| Compound | Case | Functional | Remark | ΔrH(298 K) [eV] |
|---|---|---|---|---|
| reaction MoO2Cl2(g) + 3/2 Si2H6(g) → Mo(s) + SiCl2(g) + 2 SiO(g) + 9/2 H2(g) | - | ωB97M-V with measured sublimation enthalpies | this method missed its lab check | 0.91 |
| the reaction Ru(CH2CHCH2)2(cod)(g) + 28 N2O(g) → Ru(s) + 14 CO2(g) + 11 H2(g) + 28 N2(g) | cod: 1,5-cyclooctadiene | CCSD(T) with measured sublimation enthalpies | - | -83.94 |